crystal; space group; case; functional; remark; result
C9H5N; P-1; at 2 GPa; non-SCC DFTB+LJ (tight binding); doubtful; m_e* 8.97 m_e
ZnIrH6; R-3; -; PBEsol; -; volume 7 A^3/atom
Ba2PtFeZn6; Fm-3m; at 2 GPa; PBEsol; -; electronic density of states near the Fermi level (within about 0.2 eV) 0.511 states/eV per atom
Rh2NiPtAl4; Amm2; at 10 GPa; HSE06; -; volume 13 A^3/atom
Ag6AsPS6; R3; at 0.5 GPa; r2SCAN+D3(BJ); -; volume 20 A^3/atom
Cr4MgGa; P4/nmm; -; PBEsol; "not the ground state; doubtful"; enthalpy of formation 0.1 eV atom⁻¹
ZrTi2Pt3Si3; P3m1; +2% biaxial strain in the (0001) plane; HSE06; -; "a-axis length 4.271 angstrom; unit-cell parameter c 10.14 angstrom; mass density 8.873 g/cm³; average nearest-neighbor distance 2.527 angstrom; shortest center-to-vertex distance in the Ti coordination polyhedron 2.504 angstrom; first-shell Ti bond distance (max.) 2.594 angstrom"
NaLi2WF6; R-3; -; PBEsol; doubtful: a missing or small moment may come from starting with too little spin, or none; calculated band gap 0.0 eV
WPdTe3Se; P3m1; -; PET-OMAD-S (machine-learned potential); -; "polycrystalline shear modulus in the Voigt-Reuss-Hill approximation 16.40 GPa; polycrystalline Young's modulus (Hill) 44.77 GPa; second-order elastic constant C11 96.14 GPa; second-order elastic constant C12 47.88 GPa; second-order elastic constant C13 42.69 GPa; second-order elastic constant C33 58.52 GPa"
InGa4P3Sb2; Imm2; -0.8% uniaxial strain along [001]; PBEsol; -; volume 24 A^3/atom
BaSrCaFeO6; P42/mmc; -; r²SCAN; doubtful: it includes the strain energy of another functional's geometry; enthalpy of formation -2.4 eV atom⁻¹
Ba2BiBr; R-3m; -; rSCAN; -; enthalpy of formation -1.7 eV atom⁻¹